First-principles data

Within r2SCAN, a neutral vacancy on the B sublattice in Al2B3GaN6 [P31m, #157] (36-atom cell) (remark: doubtful: the moment doesn't fit the electron count, so bands are partly filled on this k-mesh) is found to have a calculated widest DOS gap near the Fermi level EF of 3.605 eV and a calculated ε(lowest unoccupied) − ε(highest occupied) of 0.000 eV.

Al3GaTeSeS2 [Cm] was studied in rev-vdW-DF2, where its median optical excitation energy equals 4.818 eV and its ΔE_mix vs. Cm Ga4TeSeS2 and Cm Al4TeSeS2 equals -29.56 meV per atom.